low-density a-InGaZnO4 model with ρ = 4.75 g·cm⁻³, O atom (neighbours Ga at 1.83 Å (which has 4 O), Zn at 1.98 Å (4 O), In at 2.18 Å (3 O); 3.72 Å from the defect) at an O vacancy (charge 0; the missing O was bonded to 3 In; nearest metals In at 1.9 Å, In at 2.0 Å, In at 3.0 Å, Zn at 3.3 Å and In at 3.6 Å) by LAK with a full core hole on r2SCAN geometries (remark: such values missed their lab check; a learned potential made the glass) => shift of the onset of the O K-edge absorption (relative to the same atom without the defect) -0.20 eV, shift of the centroid of the O K-edge absorption (relative to the same atom without the defect) -0.08 eV